First-principles data

r²SCAN+rVV10 on rescaled r²SCAN geometries gives H in an interstitial position (H_i) in Pt (platinum) [Fm-3m] (another low-energy configuration, H with 3 neighboring Pt, 1.71 Å from the closest Pt site of the perfect crystal) (remark: not checked against measurements; run without spin, though r2SCAN would give the crystal moments) an energy above the r2SCAN ground-state configuration (H coordinated by 4 Pt, ZPE not included) of 0.08 eV.
PBEsol on rescaled r²SCAN geometries gives H in an interstitial position (H_i) in Ni2Si (dinickel silicide) [Pnma] (a further low-energy site, H surrounded by 3 Ni and 2 Si, offset 1.58 Å from the closest undisplaced Ni position) (remark: not checked against measurements) an E − E_ref (no ZPE, ref. = most stable site in r2SCAN, with H adjacent to 5 Ni + 1 Si) of 0.29 eV.
r²SCAN+rVV10 on rescaled r²SCAN geometries gives interstitial O in Ta2N [P-31m] (another low site, O next to 4 Ta and 3 N, 1.64 Å from the nearest ideal Ta site) (remark: not checked against measurements) an E − E_ref (no ZPE, ref. = most stable site in r2SCAN, with O adjacent to 6 Ta + 2 N) of 0.10 eV.
r²SCAN+rVV10 on rescaled r²SCAN geometries predicts that interstitial H in V2AlC [P63/mmc] (another low site, H next to 3 Al and 2 V, 1.67 Å from the nearest ideal Al site) (remark: not checked against measurements) has a relative energy (above r2SCAN's most stable site, which has H next to 3 V and 3 Al and 1 C; without zero-point energy) of 0.25 eV.
r2SCAN predicts that interstitial P in CuAl2 [I4/mcm] (another low site, P next to 5 Al and 2 Cu, host Al displaced off the lattice sites, 1.54 Å from the nearest ideal Al site) (remark: not checked against measurements) has an energy above the r2SCAN ground-state configuration (P coordinated by 4 Al, ZPE not included) of 0.08 eV.
RPBE on rescaled r²SCAN geometries predicts that interstitial O in RuSi [Pm-3m] (another low site, O next to 2 Si and 2 Ru, 1.60 Å from the nearest ideal Si site) (remark: not checked against measurements) has an energy above the r2SCAN ground-state configuration (O coordinated by 2 Si, ZPE not included) of 0.02 eV.
PBEsol on rescaled r²SCAN geometries gives H in an interstitial position (H_i) in TiAl3 (titanium trialuminide) [I4/mmm] (a further low-energy site, H surrounded by 3 Al and 2 Ti, offset 1.72 Å from the closest undisplaced Al position) (remark: not checked against measurements) an E − E_ref (no ZPE, ref. = most stable site in r2SCAN, with H adjacent to 1 Ti + 4 Al) of 0.19 eV.
PBEsol on rescaled r²SCAN geometries predicts that He in an interstitial position (He_i) in Cu (copper) [Fm-3m] (another low-energy configuration, He with 6 neighboring Cu, 1.79 Å from the closest Cu site of the perfect crystal) (remark: not checked against measurements) has an energy above the r2SCAN ground-state configuration (He coordinated by 4 Cu, ZPE not included) of 0.02 eV.
PBEsol on rescaled r²SCAN geometries predicts that H in an interstitial position (H_i) in Ag (metallic silver) [Fm-3m] (another low-energy configuration, H with 4 neighboring Ag, 1.78 Å from the closest Ag site of the perfect crystal) (remark: not checked against measurements) has an energy above the r2SCAN ground-state configuration (H coordinated by 6 Ag, ZPE not included) of 0.14 eV.
r2SCAN gives Cl in an interstitial position (Cl_i) in TaN (tantalum(III) nitride) [P-62m] (competing low-energy geometry, Cl_N plus the kicked-out N in an off-lattice position, Cl coordination: 5 Ta + 6 N, d(Cl–nearest ideal N site) = 0.16 Å) (remark: not checked against measurements; the small cell strains the interstitial, raising its energy) an E − E_ref (no ZPE, ref. = most stable site in r2SCAN, with Cl adjacent to 5 Ta + 3 N and host N moved off-lattice) of 0.09 eV.
PBEsol on rescaled r²SCAN geometries gives H in an interstitial position (H_i) in Mo3Si (trimolybdenum silicide) [Pm-3n] (a further low-energy site, H surrounded by 1 Si and 3 Mo, offset 1.63 Å from the closest undisplaced Si position) (remark: not checked against measurements) an energy above the r2SCAN ground-state configuration (H coordinated by 4 Mo, ZPE not included) of 0.19 eV.
RPBE on rescaled r²SCAN geometries gives N in an interstitial position (N_i) in NiAl (nickel monoaluminide) [Pm-3m] (a further low-energy site, N surrounded by 2 Al and 4 Ni, offset 1.43 Å from the closest undisplaced Al position) (remark: not checked against measurements) an E − E_ref (no ZPE, ref. = most stable site in r2SCAN, with N adjacent to 2 Ni + 4 Al) of 0.07 eV.
RPBE on rescaled r²SCAN geometries predicts that interstitial Cl in Ru [P63/mmc] (another low site, Cl next to 4 Ru, 1.50 Å from the nearest ideal Ru site) (remark: not checked against measurements; the small cell strains the interstitial, raising its energy) has an energy above the r2SCAN ground-state configuration (Cl coordinated by 6 Ru, ZPE not included) of 0.07 eV.
PBEsol on rescaled r²SCAN geometries predicts that H in an interstitial position (H_i) in TiAlN2 [I41/amd] (another low-energy configuration, H with 1 neighboring N, 0.90 Å from the closest N site of the perfect crystal) (remark: not checked against measurements) has a relative energy (above r2SCAN's most stable site, which has H next to 2 Ti and 4 N and 2 Al; without zero-point energy) of 0.04 eV.
r²SCAN+rVV10 on rescaled r²SCAN geometries gives H in an interstitial position (H_i) in Zr (zirconium) [P63/mmc] (another low-energy configuration, H with 6 neighboring Zr, 2.27 Å from the closest Zr site of the perfect crystal) (remark: not checked against measurements) an energy above the r2SCAN ground-state configuration (H coordinated by 4 Zr, ZPE not included) of 0.05 eV.
r²SCAN+rVV10 on rescaled r²SCAN geometries gives H in an interstitial position (H_i) in MoN (molybdenum mononitride) [Pnma] (a further low-energy site, H surrounded by 3 Mo and 4 N, offset 1.73 Å from the closest undisplaced Mo position) (remark: not checked against measurements) an E − E_ref (no ZPE, ref. = most stable site in r2SCAN, with H adjacent to 3 Mo + 4 N) of 0.07 eV.